1. Al2CTe (I-42d), wavelength: 405, thickness: 400, diameter: 20, bias: 0.8, gap: HSE06, bands: semilocal: AMSET (on r2SCAN's bands) mobility of electrons in the photodiode 412.1 cm²/(V s), mobility of holes in the photodiode 61.8 cm²/(V s)
2. HgGaAlGeAs4 (I-4), wavelength: 940, thickness: 600, diameter: 5, bias: 1.2, gap: G0W0, bands: hse06: AMSET (on HSE06's bands) mobility of electrons in the photodiode 4461.6 cm²/(V s), mobility of holes in the photodiode 221.5 cm²/(V s)
3. BiCdO3 (R3), wavelength: 430, thickness: 400, diameter: 20, bias: 0.8, gap: G0W0, bands: semilocal: AMSET (on r2SCAN's bands) mobility of electrons in the photodiode 29.3 cm²/(V s), mobility of holes in the photodiode 7.2 cm²/(V s)
4. Cd2(CN2)F2 (P-3m1), wavelength: 248, thickness: 2000, diameter: 50, bias: 3, gap: HSE06, bands: semilocal: AMSET (on r2SCAN's bands) mobility of electrons in the photodiode 23.8 cm²/(V s), mobility of holes in the photodiode 1.5 cm²/(V s)
5. CrVO4-type InPO4 (Cmcm), wavelength: 150, thickness: 2000, diameter: 80, bias: 5, gap: HSE06, bands: semilocal: AMSET (on r2SCAN's bands) mobility of electrons in the photodiode 49.1 cm²/(V s), mobility of holes in the photodiode 5.8 cm²/(V s)
6. LaIn(BO3)2 (R-3), wavelength: 193, thickness: 1200, diameter: 40, bias: 3, gap: HSE06, bands: semilocal: AMSET (on r2SCAN's bands) mobility of electrons in the photodiode 10.3 cm²/(V s), mobility of holes in the photodiode 1.4 cm²/(V s)
7. HgGaAsCl2 (Fddd), wavelength: 355, thickness: 2000, diameter: 80, bias: 5, gap: HSE06, bands: semilocal: AMSET (on r2SCAN's bands) mobility of electrons in the photodiode 54.4 cm²/(V s), mobility of holes in the photodiode 1.6 cm²/(V s)
8. BaMgBiH (P4/nmm), wavelength: 980, thickness: 1000, diameter: 20, bias: 1, gap: HSE06, bands: hse06: AMSET (on HSE06's bands) mobility of electrons in the photodiode 52.2 cm²/(V s), mobility of holes in the photodiode 68.0 cm²/(V s)
9. CdGaAsS (R3m), wavelength: 530, thickness: 600, diameter: 10, bias: 0.5, gap: G0W0, bands: semilocal: AMSET (on r2SCAN's bands) mobility of electrons in the photodiode 1694.0 cm²/(V s), mobility of holes in the photodiode 212.3 cm²/(V s)
10. MgSn2O5 (Cmc21), wavelength: 266, thickness: 1000, diameter: 30, bias: 2, gap: HSE06, bands: semilocal, shift: 0.6: AMSET (on r2SCAN's bands) (remark: with an input set by hand) mobility of electrons in the photodiode 161.2 cm²/(V s), mobility of holes in the photodiode 12.9 cm²/(V s)
11. La2ZnSnO6 (P2_1/c), wavelength: 193, thickness: 2000, diameter: 50, bias: 3, gap: HSE06, bands: semilocal: AMSET (on r2SCAN's bands) mobility of electrons in the photodiode 50.0 cm²/(V s), mobility of holes in the photodiode 9.6 cm²/(V s)
12. InGaS2 (R3m), wavelength: 355, thickness: 2000, diameter: 50, bias: 3, gap: HSE06, bands: semilocal: AMSET (on r2SCAN's bands) mobility of electrons in the photodiode 265.3 cm²/(V s), mobility of holes in the photodiode 19.3 cm²/(V s)